{"compound": "Ba3CaSn2Bi2", "space_group": "No. 69", "method": "r²SCAN", "remark": "doubtful: the cell and its end members may not have kept one structure", "energy of mixing from Ca2SnBi and Ba2SnBi in the P4/mmm structure [meV/atom]": 42.60}